elementary step SiH3Cl(ads) → SiH3(ads) + Cl(ads) on CsCl-structured RuSi(110) terminated by both Ru and Si, at a trimethylenemethane precoverage of 2.1 nm⁻², 0.97 nm² cell, tmm: trimethylenemethane / harmonic transition-state theory on r²SCAN+rVV10//rev-vdW-DF2 (remark: the same calculation in rev-vdW-DF2 missed its lab check on clean surfaces' barriers; the barrier may be too high, as the path starts above the reactants' lowest state; the path may rise further; only an estimate, as no saddle converged) / log10 of the backward rate constant in site⁻¹ s⁻¹ at 300 °C and unit coverages: 5.6 / log₁₀ of the reaction probability per gas-surface collision at 300 °C, without blocking by the layer: 0.0